Simulation summary

Crystal	Case	Method	Remark	Result
(100) surface of copper carrying 3.9 F per nm² on the terrace	etch step *CuF + *F → CuF2(g) (the Cu is an adatom, and takes F from the terrace), 1.01 nm² cell	RPBE//r2SCAN+rVV10	not checked against measurements; the open-shell product is less sure	ΔE_rxn including desorption of the products 1.77 eV; reaction energy of the product desorption step 2.13 eV
Si(100)-(2×1) with Cl-Si-Si-Cl surface dimers (one Cl per dimer atom)	reaction GeH4 → GeH3* + H* (opening one of the surface's Si-Si bonds), 1.18 nm² cell	HSE06-D3(BJ)//r2SCAN+rVV10	not checked against measurements	adsorbed-product state energy with respect to the isolated reactants 0.27 eV
splitting of CCCCC* into CCC* and C2* on the Mo₃Si(110) surface with silicon as the outermost layer	-	RPBE//rev-vdW-DF2	not checked against measurements	energy change of the surface reaction, each species adsorbed on its own 0.54 eV
hydroxylated m-ZrO₂(-111) surface (4.5 bridging OH/nm²)	reaction O-[C3H9Si]* + MoO2Cl2 → O-MoO2Cl* + [C3H9Si]Cl at a full inhibitor layer of (dimethylamino)trimethylsilane (bound by SiMe3(NMe2) + H* → SiC3H9* + C2H7N; 3.0 per nm²), 1.33 nm² cell	r2SCAN+rVV10	not checked against measurements	adsorbed-product state energy with respect to the isolated reactants -1.07 eV; ΔE_rxn (separated reactants → separated products) -0.83 eV
the reaction Ti(CH3CH(CH3)O)4(NH2)* → Ti(CH3CH(CH3)O)3(NH2)* + CH3CH(CH3)O* on N/Ti-terminated TiN(100)	-	r2SCAN+rVV10//rev-vdW-DF2	this method puts whole depositions too far uphill	energy change of the surface reaction, each species adsorbed on its own 0.11 eV
fluorinated α-Al2O3(0001), with 15.3 bridging F per nm²	etch step *AlF3 + HCl(g) → *AlF3-Cl + H (on 1 O) (HCl splitting its H-Cl bond), 1.37 nm² cell	rev-vdW-DF2//r2SCAN+rVV10	not checked against measurements; a surface atom is also pulled from its site; the reacting atom has left the lattice	ΔE_rxn (separated reactants → product) 0.46 eV
bond scission of adsorbed CH₃CH₂CH₂CH that gives CH₃CH₂CH₂C* and H* on ruthenium (10-15)	-	optB88-vdW//rev-vdW-DF2	not checked against measurements	energy change of the surface reaction, each species adsorbed on its own -0.61 eV
breakdown of Rh(CH₂CHCH)(CO)₂ already adsorbed on rhodium (111) into Rh(CO)₂* and CH₂CHCH*	-	r2SCAN+rVV10//rev-vdW-DF2	this method puts whole depositions too far uphill; the slab's lower magnetic state isn't used	energy change of the surface reaction, each species adsorbed on its own 0.01 eV
breakdown of Ir(C₂H₅)(CO)₃ already adsorbed on iridium (111) into Ir(CO)₃* and C₂H₅*	-	rev-vdW-DF2	this method puts whole depositions too far uphill; a ligand is bound by another atom than usual	energy change of the surface reaction, each species adsorbed on its own 0.00 eV
decomposition of chemisorbed or physisorbed CNH₂ to surface-bound CNH and H on Hf/N-terminated HfN(100)	-	r2SCAN+rVV10//rev-vdW-DF2	not checked against measurements; the program warned about an electronic state	energy change of the surface reaction, each species adsorbed on its own -1.12 eV
amorphous TiO2 with 4.1 OH per nm²	reaction O-H* + MoO2Cl2 → O-MoO2Cl* + HCl at a full inhibitor layer of butylphosphonic acid (bound by BuPO3H2 + OH* → PC4H10O3* + H2O; 3.4 per nm²), less one molecule per cell,, 1.46 nm² cell	r2SCAN+rVV10	not checked against measurements; one patch of a glass that a learned potential made; the reference layer relaxed to a lower form; the separated products may be too high	ΔE_rxn (separated reactants → separated products) 1.08 eV
clean Mo(110)	reaction RuCpEt(CO)2 → Ru(C5H5)Et(CO)* + CO* (RuCpEt(CO)2 = dicarbonyl(cyclopentadienyl)(ethyl)ruthenium), 1.12 nm² cell	RPBE//r2SCAN+rVV10	not checked against measurements	adsorbed-product state energy with respect to the isolated reactants -1.65 eV